Calculated properties

Q: What does r2SCAN meta-GGA give for Pt2Te3 in R-3m (wavelength: 633, thickness: 10)?
A: The least plasma energy over polarisations is 2.44 eV, the reflectance at 633 nm is 69 %, the plasmonic quality −ε1/ε2 at 633 nm is 0.45, the lightness L* is 86, the redness a* is -1 and the yellowness b* is 8.